First-principles data

formula; space group; method; result
Ca2Ge3O8; C2/m; DFT (r2SCAN); LTC in the direction of easiest heat flow at 300 K from the phonon Boltzmann equation at the r2SCAN level 10.13 W/(m K)
SnTe; Pnma; r2SCAN+rVV10; LTC in the direction of easiest heat flow at 300 K from the phonon Boltzmann equation at the r2SCAN level 2.11 W/(m K)
Al10Si2O19; Pm; r2SCAN+rVV10; LTC in the direction of easiest heat flow at 300 K from the phonon Boltzmann equation at the r2SCAN level 33.71 W/(m K)
Cd₂SiS₄; I4̄2m; DFT (r2SCAN); "LTC in the direction of easiest heat flow at 300 K from the phonon Boltzmann equation at the r2SCAN level 5.42 W/(m K); average lattice thermal conductivity κL at 300 K without isotope scattering (Boltzmann transport equation, r2SCAN) 4.35 W/(m K); Γ_4ph/Γ_total of heat-carrying phonons at 300 K (r2SCAN, BTE) 18.8 %; phonon mean free path at 50% cumulative lattice thermal conductivity at 300 K (BTE, r2SCAN) 147.0 nm; r2SCAN-BTE κl ∥ a at 300 K 3.74 W/(m K); lattice thermal cond. κ_latt ∥ b (T = 300 K, r2SCAN, Boltzmann eq.) 3.74 W/(m K)"